DFT results

According to r2SCAN meta-GGA, an O atom (bonded to 2 In and 2 Zn; 2.58 Å from the defect) at an O vacancy holding one H (charge -1; as H on metal; the missing O was bonded to 4 In; nearest metals In at 2.0 Å, In at 2.2 Å, In at 2.3 Å, In at 2.6 Å and Zn at 3.5 Å) in non-crystalline In-Zn oxide of metal composition In:Zn = 2:1 (remark: such values missed their lab check; a learned potential made the glass; it may ionize in a larger cell; metals trap two of the electrons, and in HSE06 such forms are almost never as stable as charge +1) has a quadrupole coupling C_Q of ¹⁷O of 3.13 MHz and a field-gradient asymmetry η of 0.59.
According to r2SCAN meta-GGA, an O atom (bonded to 1 In and 2 Ga; 3.89 Å from the defect) at interstitial H (charge -1; as a hydroxyl; nearest metals Ga at 2.6 Å, Ga at 2.7 Å, Ga at 2.8 Å, Ga at 2.9 Å and Ga at 3.0 Å) in non-crystalline In-Ga oxide of metal composition In:Ga = 1:5 (remark: such values missed their lab check; a learned potential made the glass; metals trap two of the electrons, and in HSE06 such forms are almost never as stable as charge +1; includes a lasting rearrangement of the glass) has a quadrupole coupling C_Q of ¹⁷O of 5.76 MHz and a field-gradient asymmetry η of 0.22.
According to HSE06 on r2SCAN geometries, an O atom (bonded to 3 Ga; 2.81 Å from the defect) at an O vacancy with one H 2.2 Å away (charge -1; as H on metal; the missing O was bonded to 2 Ga and 1 Zn; the metals nearest to the vacant site are Ga at 1.4 Å, Ga at 1.6 Å, Zn at 2.4 Å, Ga at 2.7 Å and Zn at 3.1 Å) in amorphous Ga-Zn oxide (Ga:Zn = 5:1) (remark: such values missed their lab check; a learned potential made the glass; metals trap two of the electrons) has a quadrupole coupling C_Q of ¹⁷O of 5.47 MHz.
According to LAK on r2SCAN geometries, an O atom (bonded to 3 In and 1 Ga; 3.72 Å from the defect) at interstitial H (charge +1; as a hydroxyl; nearest metals In at 2.3 Å, In at 2.6 Å, In at 2.7 Å, In at 2.7 Å and Ga at 3.0 Å) in non-crystalline In-Ga oxide of metal composition In:Ga = 2:1 (remark: such values missed their lab check; a learned potential made the glass; the sign means little, as η is near 1) has a quadrupole coupling C_Q of ¹⁷O of 2.88 MHz.